LDA run on Ag8In3 (100) surface (No. 12), film 4.5 angstroms in thickness finished: density of states within about 0.2 eV of the Fermi level = 0.383 states/eV per atom
r2SCAN run on Hf2ZrC2N (P3m1), (11-20) surface, 8.1 Å film finished: surface energy = 3.51 J/m²
HSE06 run on Y3AlO (No. 166), Fe atom occupying an Al lattice site, 1 in every 7 substituted finished: density of states within about 0.4 eV of the Fermi level = 0.459 states/eV per atom, spin polarisation near the Fermi level = -3.76 %, largest spin moment on one atom = 3.333 μB
PBEsol run on Ni3Fe (R-3m), (11-20) surface, 6.2 Å film finished: magnetic moment = 1.19 μB per atom
r2SCAN run on Ge2TeS2 (Cc), neutral S vacancy (2-fold site), 30-atom cell, from the pure elements finished: formation energy = 1.28 eV
HSE06 run on GeAs2Te4 (No. 166), Na atom occupying a Ge lattice site, 1 in every 4 substituted finished: calculated widest gap near the Fermi level = 0.667 eV, calculated gap between filled and empty levels = 0.000 eV
HSE06 run on ordered W0.4Mo0.6Se2, Ta atom occupying a Mo lattice site (site 3 of 3) in a sheet, 16.7% Ta-doped finished: work function = 5.63 eV
AM05 run on Y4SnBi2 (No. 122), neutral Y self-interstitial, simulation box of 28 atoms finished: density of states within about 0.4 eV of the Fermi level = 0.855 states/eV per atom